Calculated properties

Formula; Space group; Theory; Remark; Magnetic moment [μB/atom]
orthorhombic Ag1 Ga1 S1 Te1; #25; r2SCAN+rVV10; -; 0.00
orthorhombic Au1 Nd2 Rh2 Si3; #38; r2SCAN; 4f moments left out; 0.00